Computed values

| compound | system | theory | remark | integrated IR absorption intensity per cell, polarised along the surface normal [km/mol] |
|---|---|---|---|---|
| Si(100)-(2×1) with coadsorbed OH and H (one pair per dimer, all OH along one edge of the dimer row) | band of the bend of OH bonded to Si (3 modes per cell) at the reacting site before the step O-H* + HfCl4 → O-HfCl3* + HCl, supercell cross-section 1.2 nm² | PBEsol | not checked against measurements | 83 |